DFT results

We ran PBEsol on r²SCAN geometries on substitutional Cu on the W site in amorphous WSi2 (average over sites) (remark: not checked against measurements; a learned potential made the glass; sites were chosen for an easy hop of the host's atom) and found that its barrier to jump into a neighbouring W vacancy is 0.76 eV.
When substitutional P on the W site in amorphous WN (average over sites) is calculated with r²SCAN (remark: not checked against measurements; a learned potential made the glass; some hops don't start from their lowest state; sites were chosen for an easy hop of the host's atom), the barrier to jump into a neighbouring W vacancy is 0.91 eV.
We ran RPBE on r²SCAN geometries on substitutional Ru on the W site in amorphous W36Si14N50 (average over sites) (remark: not checked against measurements; a learned potential made the glass; other atoms move most in some hops; the glass settled further at some sites; sites were chosen for an easy hop of the host's atom) and found that its barrier to jump into a neighbouring W vacancy is 1.05 eV.
We ran PBEsol on r²SCAN geometries on Pt on W's site in amorphous W2N (mean over sites) (remark: not checked against measurements; a learned potential made the glass; some hops end in hardly any well; sites were chosen for an easy hop of the host's atom) and found that its barrier to jump into a neighbouring W vacancy is 1.09 eV.
We ran RPBE on r²SCAN geometries on substitutional Ta on the W site in amorphous W2N (average over sites) (remark: not checked against measurements; a learned potential made the glass; some hops don't start from their lowest state; sites were chosen for an easy hop of the host's atom) and found that its barrier to jump into a neighbouring W vacancy is 1.21 eV.
We ran r²SCAN on substitutional Al on the W site in amorphous W64B20N16 (average over sites) (remark: not checked against measurements; a learned potential made the glass; other atoms move most in some hops; some hops don't start from their lowest state; sites were chosen for an easy hop of the host's atom) and found that its barrier to jump into a neighbouring W vacancy is 0.09 eV and its activation energy offset from tungsten self-diffusion by vacancy hopping (migration energy difference minus vacancy binding energy) is -0.92 eV.
We ran PBEsol on r²SCAN geometries on substitutional Rh on the W site in amorphous Ru46W28N26 (average over sites) (remark: not checked against measurements; a learned potential made the glass; only 2 sites gave a value; sites were chosen for an easy hop of the host's atom) and found that its barrier to jump into a neighbouring W vacancy is 0.98 eV.
When substitutional Be on the W site in amorphous W2N (average over sites) is calculated with RPBE on r²SCAN geometries (remark: not checked against measurements; a learned potential made the glass; some hops end in hardly any well; sites were chosen for an easy hop of the host's atom), the barrier to jump into a neighbouring W vacancy is 0.78 eV.